Computed values

compound, space group, theory, formation energy per atom [eV/atom]
Ti2Au, I4/mmm, AM05, -0.36
Ga4PAs2Sb, I-42m, PBEsol, -0.27